| Compound | Symmetry | Case | Functional | Remark | Result |
|---|---|---|---|---|---|
| I-covered Al(110) at a coverage of 4.4 I atoms/nm², starting from the clean surface | - | 0.90 nm^2 surface supercell | RPBE//r2SCAN+rVV10 | r2SCAN+rVV10 missed its lab check on level shifts | work function 4.32 eV; ΔΦ relative to the unmodified surface 0.29 eV |
| AlIr | Pm-3m | unsupported (110) film with a thickness of 0.42 nm, made, 2 ML thick | RPBE on rescaled r2SCAN geometries | this method missed its lab check on elements' work functions | work function 4.89 eV |
| TaN (tantalum(III) nitride) | P-6m2 | unsupported (0001) film with a thickness of 2.16 nm, made, atomic layers: 15, termination: Ta on both faces | RPBE on rescaled r2SCAN geometries | this method missed its lab check on elements' work functions | work function 4.95 eV |
| Mg grown pseudomorphically on the clean TiN(100) surface | - | 3-ML overlayer | r2SCAN+rVV10 | - | work function 3.69 eV; d_min between first-ML atoms and substrate N 2.17 angstrom; unsigned Hirshfeld spin moment per atom in the outermost layer 0.00 Bohr magnetons |
| TaAs (tantalum monoarsenide) | I41md | freestanding [110]-oriented nanowire, 0.43 nm in diameter,, modeled as a periodic Ta2As2 cell of 4 atoms | r2SCAN | this method missed its lab check on elements' work functions; magnetic here, unlike the bulk, perhaps spuriously | work function 4.52 eV |
| NH overlayer on tetragonal MoSi2(110) (mixed Mo/Si termination) | - | cell cross-section 1.25 nm^2 | rev-vdW-DF2 | - | φ (coverage 0.8 nm⁻²) 4.23 eV; average net Bader charge on each adsorbate at 0.8 nm^-2 -1.40 e; φ (coverage 2.4 nm⁻²) 3.82 eV; average net Bader charge on each adsorbate at 2.4 nm^-2 -1.41 e; φ (coverage 5.6 nm⁻²) 2.92 eV; average net Bader charge on each adsorbate at 5.6 nm^-2 -1.43 e |
| rearranged form of bare C54-TiSi2(001), after adsorbing 5.1 Cl per nm² | - | 1.57 nm^2 surface supercell | RPBE//r2SCAN+rVV10 | a rebuilt layer, which a real surface needn't reach | work function 5.68 eV; ΔΦ relative to the unmodified surface 1.38 eV |
| pseudomorphic Nb film on Fe(100) | - | 2-ML overlayer | r2SCAN+rVV10 | - | work function 4.66 eV; d_min between first-ML atoms and substrate Fe 2.72 angstrom; net atomic charge from Bader analysis, per first-layer atom 0.43 e; unsigned Hirshfeld spin moment per atom in the outermost layer 0.15 Bohr magnetons; ε_d − E_F (top layer) 0.84 eV |
| adsorbed SiH on the (10-11) surface of ruthenium | - | cell cross-section 0.93 nm^2 | rev-vdW-DF2 | - | φ (coverage 15.1 nm⁻²) 3.91 eV; average net Bader charge on each adsorbate at 15.1 nm^-2 0.50 e |
| W (wolfram) | Im-3m | freestanding [100]-oriented nanowire, 0.62 nm in diameter,, 6-atom repeat unit | PBEsol on rescaled r2SCAN geometries | this method missed its lab check on elements' work functions | work function 4.05 eV |
| Mo (molybdenum) | Im-3m | freestanding [110]-oriented nanowire, 1.71 nm in diameter,, 65-atom repeat unit | RPBE on rescaled r2SCAN geometries | this method missed its lab check on elements' work functions | work function 3.91 eV |
| an adlayer of NH2 on Ir(111) | - | 1.03 nm² cell | rev-vdW-DF2 | - | φ (coverage 1.0 nm⁻²) 5.16 eV; average net Bader charge on each adsorbate at 1.0 nm^-2 -0.20 e; φ (coverage 3.9 nm⁻²) 3.71 eV; average net Bader charge on each adsorbate at 3.9 nm^-2 -0.24 e; φ (coverage 5.8 nm⁻²) 3.11 eV; average net Bader charge on each adsorbate at 5.8 nm^-2 -0.29 e |
| NiSi (nickel monosilicide) | Pnma | freestanding [100]-oriented nanowire, 0.64 nm in diameter,, modeled as a periodic Ni7Si7 cell of 14 atoms | PBEsol on rescaled r2SCAN geometries | this method missed its lab check on elements' work functions; partly reconstructed from the ideal cut | work function 4.74 eV |
| layer of adsorbed CH3O on the Si-terminated IrSi(011) slab (axes labelled so that b < a < c) | - | cell cross-section 1.57 nm^2 | rev-vdW-DF2 | - | φ (coverage 0.6 nm⁻²) 4.85 eV; average net Bader charge on each adsorbate at 0.6 nm^-2 -0.79 e; φ (coverage 2.5 nm⁻²) 4.64 eV; average net Bader charge on each adsorbate at 2.5 nm^-2 -0.79 e; φ (coverage 3.8 nm⁻²) 4.54 eV; average net Bader charge on each adsorbate at 3.8 nm^-2 -0.79 e |
| bare Cu(111) slab | - | inhibitor layer of 3-hexyne (bound by hexyne → C6H9* + ½ H2), inhibitor coverage 0.7 nm⁻² (molecules), 1.48 nm² cell | r2SCAN+rVV10 | - | work function 4.24 eV |
| H adatom overlayer on Rh(111) | - | cell cross-section 1.01 nm^2 | rev-vdW-DF2 | - | φ (coverage 13.9 nm⁻²) 5.43 eV; average net Bader charge on each adsorbate at 13.9 nm^-2 -0.14 e; φ (coverage 15.9 nm⁻²) 5.40 eV; average net Bader charge on each adsorbate at 15.9 nm^-2 -0.13 e; φ (coverage 19.9 nm⁻²) 5.23 eV; average net Bader charge on each adsorbate at 19.9 nm^-2 -0.10 e |